Simulation summary

Compound, Space group, System, Functional, Remark, Result
AlGaSe5, I-4, -, r2SCAN, -, volume per atom 25.3 Å³/atom
Al2NP, Pmn21, "+3% biaxial strain in the (001) plane, other dimensions held", PBEsol, -, "strain energy 24.74 meV/atom; average in-plane normal stress (+ tensile, − compressive) 8.518 GPa"
NaLuO2, P63/mmc, -2% uniaxial strain along [1-100], PBEsol, without LO-TO splitting, top zone-centre optical mode 513 1/cm
lithium aluminum diselenide (LiAlSe2), I-42d, -, r2SCAN+D3(BJ)-ATM, -, εs 6.8